Computed values

Task: estimate the DFT (PBEsol) result for a L12 LuPd3(111) slab (slab thickness = 9.3 Å).
Answer: mean distance to the nearest neighbour 2.792 Å, distance between the film's outermost nuclei 6.871 Å and shortest distance between two atoms 2.791 Å

Q: What does DFT (PBEsol) give for a bcc K(001) slab (slab thickness = 5.2 Å) (remark: doubtful)?
A: The density of states within about 0.2 eV of the Fermi level is 0.893 states/eV per atom.